DFT results

According to DFT-r2SCAN, MgAg6Sn in Pmm2 has a ΔEf of -0.04 eV atom⁻¹.
According to DFT-r2SCAN, the (111) surface of CdSnAsP in Cc has a specific surface energy of 0.72 J/m^2.
At the DFT-r2SCAN level, ScMg2Zn in F-43m shows a bulk modulus B0 of 57 GPa.
According to DFT-r2SCAN, ZrS in P4/nmm has a ρ_calc of 5.68 g/cm3, a signed distance to the hull of all other phases (positive above) of 197 meV per atom, an energy of cohesion of 5.99 eV atom⁻¹ and a N(EF) of 0.67 per eV per atom.
At the derived from AMSET without the carriers' screening of phonons (r2SCAN's bands fitted to HSE06's, with spin-orbit coupling), and from the phonons' Boltzmann equation (r2SCAN) level, corundum-type In2O3 shows a dimensionless figure of merit at 600 K, optimized over hole concentration, with the phonon thermal conductivity scaled from 300 K of 0.061.
According to DFT-r2SCAN, the (001) surface of SrPd8Cu4 in I4/mmm has a specific surface energy of 1.53 J/m^2.
According to r2SCAN+rVV10, the (001) face of LiOH in P4/nmm has an ionisation energy of 5.22 eV.
At the DFT-r2SCAN level, Hf2TiO6 in P4_2/mnm shows an elastic shear modulus of 112 GPa and a modulus of elasticity in tension of 289 GPa.